Computed values

| Compound | Case | Theory | Remark | Result |
|---|---|---|---|---|
| bare Cu(111) | surface Cu atom (bonded to 9 Cu, and to O of the adsorbate; 0.1 Å above the adsorbate-free surface's top heavy atom) beside intact adsorbed BuPO3H2, coverage 0.67 per nm² | RPBE ΔSCF on r2SCAN+rVV10 geometries | its lab check passed, but had no case like this | Cu 2p3/2 core-level binding energy relative to EF (calibrated against one experimental peak) 932.40 eV; Cu 2p3/2 core-level shift with respect to the substrate line -0.41 eV |
| bare Cu2O(111) | surface Cu atom (bonded to O, and to Cl of the adsorbate; 0.6 Å below the adsorbate-free surface's top heavy atom) beside intact adsorbed SiMe3Cl, coverage 0.81 per nm² | PBEsol ΔSCF on r2SCAN+rVV10 geometries | its lab check passed, but had no case like this; another termination may be more stable; the surface is metastable, as it has a lower form; includes a rearrangement of the slab; its calibration, in a metal, may not carry over; at best metastable, as a reacted form is lower; less sure for a transition metal in a compound | Cu 2p3/2 binding energy (referenced to the vacuum level of the adsorbate-free surface, calibrated to one measured line) 937.73 eV |
| hydroxylated α-Al2O3(0001) (15.3 bridging OH/nm²) | Cu atom (in C8H17Cu2N2; bonded to N and Cu, and to O of the surface; one of 2 alike) of the adsorbed product of the step O-H* + [Cu(iPr-amd)]2 → O-Cu2(iPr-amd)* + HiPr-amd (iPr-amd = N,N'-diisopropylacetamidinato), at a coverage of 0.73/nm² | HSE06 ΔSCF on r2SCAN+rVV10 geometries | its lab check passed, but had no case like this; its calibration, in a metal, may not carry over; the product may have lower forms; less sure for a transition metal in a compound | Cu 2p3/2 binding energy (referenced to the vacuum level of the adsorbate-free surface, calibrated to one measured line) 936.73 eV |
| (101) face of alpha-cristobalite SiO2 carrying 4.9 hydroxyls per square nanometre as single silanols | Cu atom (in C5HCuF6O2; bonded to 2 O, and to O of the surface) of the adsorbed product of the step O-H* + Cu(hfac)2 → O-Cu(hfac)* + Hhfac, at a coverage of 0.61/nm² | PBEsol ΔSCF on r2SCAN+rVV10 geometries | its lab check passed, but had no case like this; its calibration, in a metal, may not carry over; the product may have lower forms; less sure, as electrons probably drifted into a level that the hole pulls down; about the mean of a spin-split line; functionals disagree widely; less sure for a transition metal in a compound | Cu 2p3/2 binding energy (referenced to the vacuum level of the adsorbate-free surface, calibrated to one measured line) 939.39 eV |